DFT results

SnAu$_{2}$Ba$_{2}$ in Immm, +3% biaxial strain in the (100) plane, other dimensions held by DFT (PBEsol) (remark: without LO-TO splitting) -> highest zone-center phonon 92 cm-1
RhIrMo$_{2}$ in I4/mmm by DFT-LDA -> density of states within about 0.2 eV of the Fermi level 0.513 states/eV per atom, mean Fermi velocity 7.219 10⁵ m/s
LuK$_{3}$BrCl$_{5}$ in P1 by HSE06 hybrid DFT -> elastic Debye temperature 160.7 K
AlGaB$_{2}$N$_{4}$ in Amm2, -2.25% biaxial strain in the (001) plane, other dimensions held by r2SCAN meta-GGA (remark: without LO-TO splitting) -> highest zone-center phonon 995 cm-1
BaV2PdO8 in P-3, -1% biaxial strain in the (11-20) plane by DFT (PBEsol) -> static dielectric constant 12.3
AlZnAsS in R3m, -3.6% biaxial strain in the (0001) plane by DFT (PBEsol) -> energy relative to the unstrained cell 28.92 meV/atom, mean in-plane stress, positive in tension -6.159 GPa
wurtzite CdO in P6$_{3}$mc by DFT (PBEsol) -> lowest optical phonon at the zone centre (negative if imaginary) 54.56 cm⁻¹
SnNa$_{2}$K$_{2}$O$_{4}$ in C2/m, on the lattice of K2Na2PbO4 by GW (G0W0@r2SCAN) -> theoretical smallest direct gap 2.773 eV
Ru$_{3}$Ta in P6$_{3}$/mmc by optB88-vdW -> formation energy -0.18 eV/atom
CdSiN$_{2}$ in I$\bar{4}$2d, +2.4% biaxial strain in the (001) plane, other dimensions held by HSE06 hybrid DFT -> theoretical band gap 2.76 eV
Sn$_{2}$LiKBr$_{6}$ in R3 by r2SCAN meta-GGA -> density 3.615 g/cm³, mean distance to the nearest neighbour 2.831 Å, lattice constant a 7.723 Å, lattice constant c 20.35 Å, mean distance from the K site to its 6 nearest neighbours 3.245 Å
ZnCdMg$_{2}$O$_{4}$ in I$\bar{4}$2m, +2.4% biaxial strain in the (001) plane by HSE06 hybrid DFT -> theoretical smallest direct gap 2.995 eV